tetragonal AcZnAl3 (I4mm)
functional: r2SCAN
distance between the nearest zinc and aluminum atoms: 2.56 Å
distance between the nearest actinium and aluminum atoms: 3.37 Å